Hf4N3 (R3m) by optB88-vdW -> density of states within about 0.4 eV of the Fermi energy 0.428 states/eV per atom
TaVPt4Ni2 (C222) by N12 -> density of states within about 0.4 eV of the Fermi energy 0.770 states/eV per atom, spin polarization around the Fermi energy 7.58 %, largest local spin magnetic moment μ_spin 0.397 Bohr magnetons
Y3PdIn2Al3 (P31m), neutral palladium-on-yttrium antisite (Pd_Y), 27-atom cell by r2SCAN -> density of states within about 0.4 eV of the Fermi energy 0.393 states/eV per atom
Pd8AuSn2 (P-1) by r2SCAN -> density of states within about 0.4 eV of the Fermi energy 0.435 states/eV per atom
Li2PdSb (F-43m), neutral lithium vacancy defect (Vac_Li) (next to 4 Li and 4 Sb), 32-atom cell by r2SCAN -> density of states within about 0.4 eV of the Fermi energy 0.325 states/eV per atom
Mo3Re2S10 (Cm), neutral rhenium vacancy defect (Vac_Re) (site 2 of 2), 30-atom cell by HSE06+D3(BJ) (remark: doubtful: the average over energy may be far from the value at the Fermi level itself, and can even change the other way) -> density of states within about 0.4 eV of the Fermi energy 0.210 states/eV per atom
Rh8Pt3 (C2/m) by PBEsol -> density of states within about 0.4 eV of the Fermi energy 1.492 states/eV per atom
Ca2Pd3Si (R-3m) by r2SCAN -> density of states within about 0.4 eV of the Fermi energy 0.340 states/eV per atom
TaWS4 (R3m), neutral Ta-on-W antisite, 24-atom cell by r2SCAN+D3(BJ) -> density of states within about 0.4 eV of the Fermi energy 0.430 states/eV per atom
Ti5In2 (C2/m), gallium-for-indium substitution (Ga_In), 1 in 8 by PBEsol -> density of states within about 0.4 eV of the Fermi energy 1.134 states/eV per atom
Ru2O5 (C2/c), nitrogen-for-oxygen substitution (N_O) (site 3 of 3), 1 in 20 by HSE12 (remark: doubtful: the cell isn't fully relaxed) -> density of states within about 0.4 eV of the Fermi energy 0.191 states/eV per atom
beta-ZrSi, aluminum-for-silicon substitution (Al_Si), 1 in 12 by r2SCAN -> density of states within about 0.4 eV of the Fermi energy 0.302 states/eV per atom
Na3AuIn2 (Fd-3m), neutral gold-on-sodium antisite (Au_Na), 24-atom cell by r2SCAN -> density of states within about 0.4 eV of the Fermi energy 0.310 states/eV per atom
Pd4Ag2Cu3 (C2/m), neutral H interstitial, 36-atom cell by PBEsol -> density of states within about 0.4 eV of the Fermi energy 0.511 states/eV per atom
RhCuAl2 (Cmme) by HSE06 -> density of states within about 0.4 eV of the Fermi energy 0.074 states/eV per atom
HfZr3C2N2 (C2/m) by SOGGA -> density of states within about 0.4 eV of the Fermi energy 0.276 states/eV per atom
Ti4Ta3NbC8 (P-1), S substituting for C (site 4 of 4), 1 in 16 by r2SCAN -> density of states within about 0.4 eV of the Fermi energy 0.314 states/eV per atom
SrNiSnGe2 (I4mm), neutral tin vacancy defect (Vac_Sn), 25-atom cell by HISS -> density of states within about 0.4 eV of the Fermi energy 0.297 states/eV per atom
NbW3S7Te (P3m1) by rVV10 -> density of states within about 0.4 eV of the Fermi energy 0.240 states/eV per atom
Nb2Ge (I4/mcm) by r2SCAN+SOC -> density of states within about 0.4 eV of the Fermi energy 0.664 states/eV per atom
GeSi8C (R3m), gallium-for-silicon substitution (Ga_Si) (site 1 of 8), 1 in 32 by HSE12s -> density of states within about 0.4 eV of the Fermi energy 0.070 states/eV per atom
Ge6SiC (R3m), neutral Ge vacancy (site 1 of 6), 32-atom cell by r2SCAN -> density of states within about 0.4 eV of the Fermi energy 0.195 states/eV per atom
Ge10Si3C3 (P3m1), neutral silicon vacancy defect (Vac_Si) (next to 4 Ge), 48-atom cell by LDA (remark: doubtful: a label or description may not fit the structure that was computed) -> density of states within about 0.4 eV of the Fermi energy 0.179 states/eV per atom
Fe3Ir (Fm-3m) by PBEsol -> density of states within about 0.4 eV of the Fermi energy 0.784 states/eV per atom, spin polarization around the Fermi energy 1.04 %, largest local spin magnetic moment μ_spin 2.760 Bohr magnetons
Co4NiCu (P-6) by mBEEF -> density of states within about 0.4 eV of the Fermi energy 0.795 states/eV per atom, spin polarization around the Fermi energy -64.44 %, largest local spin magnetic moment μ_spin 1.965 Bohr magnetons
NiCuAl4 (P-3m1), neutral nickel vacancy defect (Vac_Ni), 24-atom cell by r2SCAN -> density of states within about 0.4 eV of the Fermi energy 0.364 states/eV per atom
Ca4Bi2Sb (I-42d), neutral bismuth vacancy defect (Vac_Bi), 28-atom cell by HISS+SOC -> density of states within about 0.4 eV of the Fermi energy 0.228 states/eV per atom
TbB6 (Pm-3m), lanthanum-for-terbium substitution (La_Tb), 1 in 4 by PBEsol+SOC -> density of states within about 0.4 eV of the Fermi energy 0.659 states/eV per atom, net μ_spin per cell 16.4 Bohr magnetons, largest local spin magnetic moment μ_spin 5.443 Bohr magnetons, max. abs. orbital moment on a single atom 2.088 Bohr magnetons
LiIrBi2O6 (R3), Sn substituting for Bi (site 1 of 2), 1 in 8 by SG4 -> density of states within about 0.4 eV of the Fermi energy 0.433 states/eV per atom
NbAu2 (P6/mmm), In substituting for Nb, 1 in 9 by r2SCAN -> density of states within about 0.4 eV of the Fermi energy 0.440 states/eV per atom
MnCu2In (Fm-3m), Mg substituting for Mn, 1 in 8 by r2SCAN+rVV10 -> density of states within about 0.4 eV of the Fermi energy 0.323 states/eV per atom, spin polarization around the Fermi energy -16.65 %, largest local spin magnetic moment μ_spin 4.086 Bohr magnetons
Co2Pd3Ni (Cm) by vdW-DF2 -> density of states within about 0.4 eV of the Fermi energy 1.260 states/eV per atom, spin polarization around the Fermi energy -63.63 %, largest local spin magnetic moment μ_spin 1.843 Bohr magnetons